DFT results

At the DFT-LDA level, CsNa<sub>5</sub>H<sub>4</sub>F<sub>2</sub> (space group Cmmm, #65) (remark: doubtful: the cell and its end members may not have kept one structure) shows an energy of mixing from Cs3H2F and Na3H2F in the I4/mmm structure of 124.0 meV/atom.